DFT results

Within LAK ΔSCF on r2SCAN geometries, an O atom (of a hydroxyl; neighbours Ga at 1.85 Å (which has 4 O), Zn at 1.93 Å (4 O); H at 1.014 Å; 1.01 Å from the defect) at interstitial H (charge -1; as a hydroxyl; nearest metals Ga at 2.3 Å, Zn at 2.5 Å, Ga at 2.7 Å, Ga at 2.8 Å and Zn at 3.0 Å) in low-density non-crystalline InGaZnO₄ (mass density 4.75 g/cm³) (remark: a learned potential made the glass; it may ionize in a larger cell; metals trap two of the electrons, and in HSE06 such forms are almost never as stable as charge +1; includes a lasting rearrangement of the glass; without the cell's charged background, about 0.2 eV higher per unit of positive charge) is found to have an O 1s binding energy relative to the average for oxygen in the defect-free film of 1.10 eV.
Within HSE06 ΔSCF on r2SCAN+rVV10 geometries, an O atom (in CHO2; bonded to C; accepting an H bond from O) of reacted HCOOH (split into CHO2 (on Si) and H (on O)) on SiO₂ (amorphous, dried, strained and exposed Si, free OH: 1.4/nm²) (surface coverage 0.69 nm⁻²) (remark: not checked against measurements; one small patch, and a learned potential made the glass; the surface is metastable, as it has a lower form; other products may be lower) is found to have an O 1s BE shift (reference: O attached to C in HCOOH vapor) of -0.09 eV.